Simulation summary

[r²SCAN ΔSCF on r²SCAN+rVV10 geometries] Si(110), with one H on each top Si atom, Xe atom (no bond to the surface) of reacted XeF2 (split into Xe (with no bond to the surface) and 2 × F (on Si)), coverage 0.80 per nm² (remark: its lab check passed, but had no case like this; other products may be lower): Xe 3d5/2 XPS binding energy referred to the vacuum level of the surface before adsorption and calibrated to a single measured peak = 675.07 eV
[HSE06-D3//r²SCAN+rVV10] CF₄ on the (0001) face of β-Si₃N₄ with surface densities of 6.0 nm⁻² F and 6.0 nm⁻² NH, adsorbed as the whole molecule, 0.67 per square nanometre (remark: not checked against measurements): electronic adsorption energy ΔE_ads, exothermic negative = -0.18 eV
[optB88-vdW//rev-vdW-DF2] RuH(PF₂)(PF₃)₂* → Ru(PF₂)(PF₃)₂* + H* on Ru(0001) (remark: the same calculation in rev-vdW-DF2 missed its lab check): activation barrier relative to the adsorbed reactant = 0.26 eV
[rev-vdW-DF2] atomic H adlayer on Al-terminated θ-CuAl₂(001), supercell area of 1.46 nm² (remark: not checked against measurements; the surface itself rearranges): average formation energy per adsorbate at a coverage of 13.7 nm⁻², relative to gas-phase H₂ = -0.08 eV, average formation energy per adsorbate at a coverage of 16.4 nm⁻², relative to gas-phase H₂ = -0.07 eV, average formation energy per adsorbate at a coverage of 24.0 nm⁻², relative to gas-phase H₂ = -0.03 eV
[r2SCAN] amorphous In-Ga-Zn oxide (In:Ga:Zn = 1:2:1), 16 O atoms (those within 4 Å of the defect) at an O vacancy holding one H (charge -1; as H on metal; the missing O was bonded to 1 In and 2 Ga; nearest metals In at 1.6 Å, Ga at 1.7 Å, Ga at 2.0 Å, Zn at 3.4 Å and In at 3.8 Å) (remark: not checked against measurements; a learned potential made the glass; metals trap two of the electrons, and in HSE06 such forms are almost never as stable as charge +1; without the cell's charged background, about 0.2 eV higher per unit of positive charge): initial-state ⟨E_B(defect) − E_B(no defect)⟩ for the O 1s level of the same atoms = -0.12 eV
[transition-state theory on r²SCAN+rVV10 (no better than guessing on published processes)] bare Cu(111) versus amorphous SiO2 with 4.1 OH per nm², initial uptake of tetrakis(ethylmethylamido)hafnium after the inhibitor bis(dimethylamino)dimethylsilane (100 Pa; a full layer wherever it stays), precursor at 10 Pa (remark: this method missed its lab check on sticking probabilities; first steps on ideal surfaces, not a film's selectivity; one patch of a glass that a learned potential made; the slab has a lower form; this approach missed its lab check on selectivity; uptake on Cu(111) may be too high; uptake on SiO2 is rough): log10 of the Cu(111)/SiO₂ uptake rate ratio at 150 °C = 13.4, log10 of the Cu(111)/SiO₂ uptake rate ratio at 250 °C = 13.1, log10 of the Cu(111)/SiO₂ uptake rate ratio at 350 °C = 12.9
[HISS] ZnGaInO₄ (P2/m, monoclinic), interstitial Ga, cation-ordered structure, total magnetic moment 0 μB for q = +3 and 1 μB for q = +2, metastable configuration at q = +3 (remark: the same atoms are lower as another defect; one charge is never the lowest (negative U)): configuration coordinate displacement ΔQ for the +3/+2 transition = 2.66 amu^½ Å, ΔR_max between charge states +3 and +2 = 0.21 Å
[optB88-vdW//rev-vdW-DF2] reaction TiBr₄* + SiH₃* → TiBr₃* + SiH₃Br* on the Si-terminated C54-TiSi₂(111) surface (remark: the same calculation in rev-vdW-DF2 missed its lab check): E_a relative to separately adsorbed reactants = 0.49 eV